First-principles data

According to DFT (LDA), YTi₂Ge₂ (space group I4/mmm) has a mean atomic volume of 18.2 Å^3/atom.
According to DFT (PBEsol), AgHfPd₂ (space group P4/mmm) has a D(E) averaged from about 0.2 eV below to about 0.2 eV above E_F of 0.314 states/eV per atom, an average v_F of 6.601 10⁵ m/s, a modulus of rigidity (Hill average) of 56.65 GPa, an isotropic Young's modulus in the Voigt–Reuss–Hill (VRH) scheme of 152.7 GPa, an elastic tensor component C11 of 210.5 GPa and an elastic tensor component C12 of 178.1 GPa.
According to DD-RSH-CAM, Al2Cu2S2TeSe (space group Cm) has a calculated band gap E_g of 1.08 eV.
At the DFT (PBEsol) level, K4CdP2 (space group R-3m) shows a Debye characteristic temperature from elastic data of 200.6 K.
At the DFT (PBEsol) level, LaScSe₂ (space group P4/mmm) (using the YScSe₂ cell parameters) shows a phonon-induced electrical resistivity parallel to the basal plane at 300 K of 34.42 μΩ-cm, a c-axis electron-phonon resistivity at 300 K of 30.92 μΩ-cm, an electron-phonon interaction constant lambda of 0.732 and an electron mean free path (EMFP) at 300 K of 3.216 nm.
At the hybrid DFT (HSE06) level, BeZnGeSiAs₄ (space group I4̄) shows a CBM effective mass of 0.31 m₀.
According to MACE-MPA-0 (machine-learned potential), InAl₇N₅As₂P (space group Pm) has an enthalpy of formation of -0.68 eV per atom.
According to PET-MAD-S 1.6 (machine-learned potential), Ge₂BiSbSe₅ (space group Cm) has an enthalpy of formation of -0.23 eV per atom.
According to DFT (r2SCAN), YSi₂ (space group Fddd) has an a of 5.631 Å, a unit cell dimension b of 5.633 Å, a c lattice constant of 14.50 Å, a density of 4.190 g/cm^3, an avg. NN distance r_NN of 2.581 Å and an average distance between Si and its 3 nearest neighbours of 2.359 Å. As measured, YSi2 (phase not stated) has a density of 4.35 g/cm³ (pycnometry).
According to DFT (PBEsol), ZrAgZnIn (space group P4mm) has a mean atomic volume of 18.3 Å^3/atom.
At the DFT (PBEsol) level, SrAgSCl (space group P4/nmm) (-2.4% uniaxial strain along [001]) shows a lowest Γ-point phonon frequency excluding acoustic modes (imaginary reported as negative) of 37.14 cm-1.
According to DFT (PBEsol), Ni₂HfGe₂ (space group I4/mmm) has a mean atomic volume of 14.3 Å^3/atom.
According to MACE-MPA-0 (machine-learned potential), Rb₃CdH₅ (space group I4/mcm) has a modulus of rigidity (Hill average) of 11.36 GPa, an isotropic Young's modulus in the Voigt–Reuss–Hill (VRH) scheme of 28.74 GPa, an elastic tensor component C11 of 32.72 GPa, an elastic tensor component C12 of 14.22 GPa, an elastic tensor component C13 of 14.05 GPa and an elastic tensor component C33 of 33.69 GPa.
According to PET-OMat-S (machine-learned potential), InGa2BAs2P2 (space group Cm) has a bulk modulus B of 71 GPa.
At the r2SCAN+D3(BJ)-ATM level, YScGa₂N₄ (space group P4mm) (remark: doubtful) shows a hole eff. mass (directional harmonic avg.) of 0.429 m₀.
According to hybrid DFT (HSE06), KNa₃O₂ (space group P4̄m2) has a calculated smallest direct gap of 3.435 eV and a hole eff. mass (directional harmonic avg.) of 4.255 m₀.